Computed values

| Compound | Space group | System | measured | Functional | Remark | Result |
|---|---|---|---|---|---|---|
| Ga7NP6 | I-4m2 | - | - | r²SCAN | - | directionally averaged hole effective mass (harmonic mean) 0.240 m0 |
| FeNi3S4 | P-43m | - | - | GGA-PBEsol | - | single-crystal elastic constant C44 23.01 GPa; maximum site-projected spin moment 0.647 Bohr magnetons; Poisson's ratio νH in the Hill approximation 0.280; speed of sound (longitudinal, polycrystalline) 4.455 km/s; isotropic aggregate VS 2.464 km/s; ΘD (elastic) 324.4 K |
| CdMnSe2 | Cm | +1.6% biaxial strain in the (001) plane | - | r²SCAN | - | cell length a 7.441 angstrom; unit cell dimension b 4.327 angstrom; c-axis lattice parameter 7.269 angstrom; mass density 4.910 g cm⁻³; mean nearest-neighbour (NN) spacing 2.578 angstrom; shortest bond length from Mn to its first coordination sphere 2.542 angstrom |
| H4SnNCl3 | R3 | - | - | TPSSh | - | calculated band gap 3.3 eV |
| Fe8Ag | I4/mmm | - | - | MACE-MPA-0 (machine-learned potential) | without LO-TO splitting | highest Γ-point phonon frequency 248 cm-1 |
| Ba9Ge4O | I4/m | under uniaxial strain of +0.5% in the [001] direction | - | HSE | - | mean strain normal to the load axis -0.189 % |
| Ti3NbSi2 | Cmcm | - | - | OFR2 | doubtful: it includes the strain energy of another functional's geometry | configurational energy (Fmm2 ordering taken as zero) 0.202 meV atom⁻¹ |
| FePdNi | I4mm | - | - | AM05+SOC | doubtful: it includes the strain energy of another functional's geometry | energy difference ΔE with respect to the C2/m phase 4.73 meV atom⁻¹ |
| CoFe3N4 | Pc | - | - | MS1 | - | DOS within ~0.4 eV of EF 0.398 states/eV per atom |
| NpAl3 | Pm-3m | +4.5% uniaxial strain along [110] | - | SCAN+rVV10 | not the ground state | magnetization M 1.1 μB per atom |
| Pd2AuTl | P42/mmc | - | - | WC | doubtful: it includes the strain energy of another functional's geometry | configurational energy (Fm-3m ordering taken as zero) 30.54 meV atom⁻¹ |
| YHCl2 | P6_3/mmc | under uniaxial strain of -0.5% in the [1-100] direction | - | r2SCAN+D3(BJ) | - | volume per atom 19 A^3/atom |
| americium(III) oxychloride | P4/nmm | under uniaxial strain of +2.25% in the [110] direction | - | GGA-PBEsol | - | mean strain normal to the load axis -0.714 % |
| C3H9ClSi | P2_1/m | pressurized to 1 GPa | - | HSE06+D3 | - | distance from Cl to its farthest first-shell neighbor 2.099 angstrom; dilatation ΔV/V -9.400 % |
| Si2Ge3C | Cm | - | - | SevenNet-0 (machine-learned potential) | doubtful: it relaxed to a cell whose proportions differ from the given one's by over 8% | volume per atom 17 A^3/atom |
| Sc8In2AlGa | Imm2 | +3% biaxial strain in the (100) plane | - | PET-OMat-S (machine-learned potential) | - | strain energy per atom 13.32 meV atom⁻¹; average in-plane stress (tensile positive) 2.975 GPa |
| Pb3Ge6C | R3m | at the lattice parameters of Sn3Ge6C | - | GGA-PBEsol | - | DOS within ~0.2 eV of EF 0.355 states/eV per atom |
| MgTiBr6 | R-3 | - | - | HSE | - | volume per atom 28 A^3/atom |
| CaB2S4 | I4/m | - | - | RPA@r2SCAN | - | formation energy -1.1 eV per atom |
| AuSb3O6 | P2/m | pressurized to 10 GPa | - | WC | - | CBM effective mass 1.29 m0 |
| FeIr4In3 | P4/mmm | under biaxial strain of +2.4% in the (001) plane, other dimensions fixed | - | HSE | - | DOS within ~0.2 eV of EF 0.282 states/eV per atom; spin polarisation in the vicinity of the Fermi level -21.38 %; maximum site-projected spin moment 3.800 Bohr magnetons |
| L12 FePt3 | - | - | FePt3 (disordered fcc, Fm-3m): saturation moment per atom 1 μB (disordered by cold working, low temperature) | PBEsol+SOC | not the ground state | magnetization M 1.0 μB per atom |
| WNbPt2 | Cmmm | on the lattice of WMoPt2 | - | GGA-PBEsol | - | DOS within ~0.2 eV of EF 0.720 states/eV per atom; average vF 4.553 10⁵ m/s; Voigt–Reuss–Hill shear modulus 159.3 GPa; modulus of elasticity (Hill average) 412.1 GPa; Poisson's ratio νH in the Hill approximation 0.293; speed of sound (longitudinal, polycrystalline) 5.432 km/s |
| lutetium(III) sulfide | R-3m | - | - | HSE06+BSE | - | reflectivity R(λ = 589 nm) 19.71 %; RI at 589 nm 2.597 |